When an unsupported (100) nanosheet comprising 6 cationic layers of orthorhombic Pca21-Hf0.5Zr0.5O2 (polarization along c, layer-ordered Hf/Zr, 1×2 surface cell, clean faces, 1 Zn on Hf sites and 1 O vacancy per 51 Å², dopants in the second cation layer on the side whose vacuum level was lower in the undoped film) is calculated with r2SCAN+rVV10 (remark: not checked against measurements), the average ECN of Zn is 3.8, the ⟨d_bond⟩ of Zn is 1.940 Å, the ⟨q_Bader⟩ of Zn is 1.32 e, the minimum distance between Zn and the oxygen vacancy is 2.38 Å and the avg. bond-vector change (far from dopants) is 0.12 Å.